{"formula": "Y3Pt2AgIn3", "sg": "P-62m", "case": "(10-10) surface, 20.0 Å film", "xc": "r²SCAN", "specific surface energy [J/m^2]": 1.40}
{"formula": "Tl₂HgSnTe₄ (thallium mercury tin telluride)", "sg": "I-42m, tetragonal", "xc": "HSE", "enthalpy of formation [eV atom⁻¹]": -0.31}
{"formula": "CaPdAgSi2", "case": "(100) film, about 10 Å thick, with Au for the outermost Ag", "xc": "GGA-PBEsol", "DOS near E_F (about ±0.2 eV) [states/eV per atom]": 0.507}
{"formula": "Nb₄WSi₃ (niobium tungsten silicide)", "sg": "I4/mcm, tetragonal", "case": "(101)-oriented surface, 11.2-Å-thick slab", "xc": "HSE", "remark": "doubtful: it includes the strain energy of another functional's geometry", "specific surface energy [J/m^2]": 2.46}
{"formula": "CdZn₅SeTe₅", "sg": "Cm, monoclinic", "case": "neutral point defect Cd_Zn (site 3 of 5), vs. pure elements, 36 atoms/cell", "xc": "WC", "remark": "doubtful: it includes the strain energy of another functional's geometry", "formation energy [eV]": 0.18}
{"formula": "MgYZn", "sg": "P-62m", "xc": "PET-OMAD-S (machine-learned potential)", "volume per atom [Å³/atom]": 21.9}
{"formula": "intermetallic ZrAuZn₂ (110) surface", "sg": "F-43m, cubic", "case": "6.8-Å-thick slab", "xc": "GGA-PBEsol", "specific surface energy [J/m^2]": 1.45}
{"formula": "Cr₄AgZnS₈ (chromium silver zinc sulfide)", "sg": "F-43m, cubic", "xc": "GGA-PBEsol", "lattice parameter a [angstrom]": 9.928}
{"formula": "intermetallic FeRh₅Ga₄ (110) surface", "sg": "P4/mmm, tetragonal", "case": "6.3-Å-thick slab", "xc": "r²SCAN+rVV10", "specific surface energy [J/m^2]": 1.89}
{"formula": "Nb₆C₃N", "sg": "R3, rhombohedral", "case": "neutral point defect C_N, 40-atom host supercell", "xc": "MS-PBEl", "DOS near E_F (about ±0.4 eV) [states/eV per atom]": 0.433}
{"formula": "tantalum digermanide", "sg": "P3₂12, trigonal", "xc": "GGA-PBEsol", "remark": "doubtful: the average over energy may be far from the value at the Fermi level itself, and can even change the other way", "DOS near E_F (about ±0.4 eV) [states/eV per atom]": 0.320}
{"formula": "Y4Mg6SiGe3", "sg": "P1", "xc": "GGA-PBEsol", "volume per atom [Å³/atom]": 22.0}
{"formula": "Ta5V2C7", "sg": "R-3m", "xc": "LDA", "remark": "doubtful: it includes the strain energy of another functional's geometry", "enthalpy of formation [eV atom⁻¹]": -0.65}
{"formula": "Cr₄NiGaS₈ (chromium nickel gallium sulfide)", "sg": "I-4m2, tetragonal", "xc": "PBEsol+DMFT", "max. long-lived d moment (PM state) [μB]": 3.086, "maximum instantaneous local moment of a d shell [μB]": 3.315}
{"formula": "Sc2TiZnN", "sg": "P4/mmm", "case": "neutral H interstitial, 30-atom cell, from the pure elements", "xc": "GGA-PBEsol", "formation energy [eV]": -0.63}
{"formula": "intermetallic RuPtZnAl (110) surface", "sg": "F-43m, cubic", "case": "8.5-Å-thick slab", "xc": "r²SCAN+SOC", "specific surface energy [J/m^2]": 2.10}
{"formula": "intermetallic Fe₄CoPt₃", "sg": "I4/mmm, tetragonal", "xc": "r²SCAN", "enthalpy of formation [eV atom⁻¹]": -0.26}
{"formula": "Ni3AgSn3", "sg": "Cm", "case": "(010) surface, 6.1 Å film", "xc": "HSE", "WF [eV]": 4.43}
{"formula": "AlP₃ (aluminum phosphide)", "case": "film with its surfaces parallel to the (10-11) planes, ca. 10 Å thick", "xc": "r²SCAN", "CBM depth below vacuum [eV]": 3.86}
{"formula": "LaCuO₃ (lanthanum copper oxide)", "sg": "Pbcm, orthorhombic", "xc": "GGA-PBEsol", "Voigt–Reuss–Hill shear modulus [GPa]": 53.76, "Young's modulus (Voigt–Reuss–Hill average) [GPa]": 141.2, "ν (Hill average)": 0.314, "v_L (polycrystal) [km/s]": 5.693, "polycrystalline transverse sound velocity [km/s]": 2.967}
{"formula": "intermetallic Rh₃CuGa₄", "sg": "I4/mmm, tetragonal", "xc": "MACE-MPA-0 (machine-learned potential)", "remark": "doubtful: it relaxed to a cell whose proportions differ from the given one's by over 8%", "single-crystal elastic constant C44 [GPa]": 52.22, "ν (Hill average)": 0.401, "v_L (polycrystal) [km/s]": 4.555, "polycrystalline transverse sound velocity [km/s]": 1.854, "Debye characteristic temperature from elastic data [K]": 259.7}
{"formula": "intermetallic Pd₅Au₇ (100) surface", "sg": "C2/m, monoclinic", "case": "6.4-Å-thick slab", "xc": "PET-OMat-S (machine-learned potential)", "specific surface energy [J/m^2]": 1.17}
{"formula": "BiSb₃S₂Se₂Te₂", "sg": "Pm, monoclinic", "xc": "r²SCAN+D3(BJ)", "remark": "doubtful: the gap is so narrow that the bands may be inverted", "effective mass of electrons [m0]": 0.18}
{"formula": "δ-Pd₂Al₃", "case": "point defect Hf_Al (6-fold site), 1 in every 27 substituted", "xc": "HSE", "DOS near E_F (about ±0.4 eV) [states/eV per atom]": 0.204}